Within ωB97X-D3(BJ), gaseous Ag(PMe3) (name: (trimethylphosphine)silver) is found to have a Hirshfeld charge on the Ag atom of -0.21 e, a Hirshfeld charge on the trimethylphosphine ligand of 0.22 e, a Hirshfeld spin population on the Ag atom of 0.88 and a Hirshfeld spin population on the trimethylphosphine ligand of 0.12.
the gas-phase dissociative ionization e⁻ + WH → W⁺ + H + 2 e⁻ was studied in PBE0-D3(BJ)//ωB97X-D3(BJ) (remark: not checked against measurements; includes a large, rough spin-orbit shift), where its thermochemical threshold energy at 0 K equals 10.57 eV.
enargite-type Cu$_3$SbS$_4$ (r²SCAN geometry, cell setting with c < b < a) was studied in PBEsol + Boltzmann transport with a constant mean free path (remark: not checked against measurements; its Fermi surface is small, so slight doping could change this greatly; it has a gap, or nearly one, in some functional, so may be no metal), where its transverse orbital magnetoresistance Δρ/ρ (averaged over three axes, with field times mean free path at 100 T nm) equals 2.9 %, its transverse orbital magnetoresistance Δρ/ρ (averaged over three axes, with field times mean free path at 1000 T nm) equals 120 %, its longitudinal orbital magnetoresistance Δρ/ρ (averaged over three axes, with field times mean free path at 100 T nm) equals 0.39 % and its longitudinal orbital magnetoresistance Δρ/ρ (averaged over three axes, with field times mean free path at 1000 T nm) equals 2.2 %.
Within ωB97M-V/SMD//B3LYP-D4, Si–Si bond rupture in aqueous medium with H$_2$F$_3$⁻ as the etching species (silicon represented by the cluster Si(SiH$_3$)F$_2$–SiH$_3$) (associative attack at 1 molar etchant, with 3 more water molecules included explicitly) (remark: this method missed its lab check) is found to have a Gibbs energy of the reactant complex relative to the separated reactants (25 °C) of 13.3 kJ/mol, a Gibbs energy of the first intermediate relative to the separated reactants (adduct, 25 °C) of -4.9 kJ/mol, a Gibbs energy of the second intermediate relative to the separated reactants (with the bond broken and a new group on the center, 25 °C) of 52.5 kJ/mol, a Gibbs energy of the third transition state relative to the separated reactants (Si-F forms and 3 H transfers, 25 °C) of 55.4 kJ/mol and a Gibbs energy of the product complex relative to the separated reactants (25 °C) of -136.8 kJ/mol.
Al vacancy in PdAl in P213 was studied in r²SCAN, where its relaxation volume (216-site supercell) equals -4.5 Å³ and its distance from the vacant site to the nearest Pd atom equals 2.55 Å.
Within rev-vdW-DF2, transfer of the cyclo-CCHCHCHCH ligand from the Mo adatom of Mo(cyclo-CCHCHCHCH)* to the Mo(110) surface (remark: the saddle has no imaginary mode on a rigid slab) is found to have a Mo-C distance in the transition state (breaking bond) of 3.01 Å, a net Bader charge on the adsorbate in the transition state of -0.97 e and a zero-point correction to the forward barrier of 0.05 eV.
Within HSE06 ΔSCF on r2SCAN geometries, a S–Sn defect pair (S$_{O}$–Sn$_{Si}$) in low quartz (SiO$_2$) (charge 0, atom: O with 1 Si at 1.62 Å and 1 Sn at 1.92 Å, 1.9 Å from the defect) (remark: such values missed their lab check) is found to have a core-level O 1s binding-energy shift (relative to the perfect crystal) of -0.62 eV.
Within RPBE//rev-vdW-DF2, CH$_2$CHC* → CHCHC* + H* on Rh(111) is found to have an activation barrier from the adsorbed reactant of 0.68 eV.
An O atom (bonded to 1 Ga and 2 Zn; 3.08 Å from the defect) at an O vacancy (charge 0; the missing O was bonded to 1 In, 1 Ga and 1 Zn; nearest metals In at 1.9 Å, Zn at 2.0 Å, Ga at 2.0 Å, Zn at 3.2 Å and Zn at 3.3 Å) in a-In–Ga–Zn–O with cation ratio In:Ga:Zn = 1:1:4 was studied in HSE06 on r2SCAN geometries (remark: such values missed their lab check; a learned potential made the glass; it may ionize in a larger cell), where its quadrupole coupling C_Q of ¹⁷O equals 5.48 MHz.
the (22-41)[1-100] symmetric tilt grain boundary in AlB2-type TiB2 was studied in GGA-PBEsol (remark: not checked against measurements), where its grain boundary energy equals 2.813 J/m².
Ni diffusion by exchange with a vacancy in ZrB$_2$ in P6/mmm (substituting for Zr, as a complex with a vacant Zr site) was studied in r²SCAN (remark: not checked against measurements; may not be converged with the cell's size), where its solute-vacancy binding energy (positive if they attract) equals -0.17 eV.
a Pca2_1 HfO$_2$ (100) slab in vacuum (6 cation layers) (P ∥ c, 2 HCl(ads) per face, 25 Å² cell) was studied in r2SCAN+rVV10 (remark: not checked against measurements), where its mean bond length in cation layer 1 (counted from the surface, mean of both faces) equals 2.168 Å, its mean bond length in cation layer 2 (counted from the surface, mean of both faces) equals 2.125 Å and its mean bond length in cation layer 3 (counted from the surface, mean of both faces) equals 2.128 Å.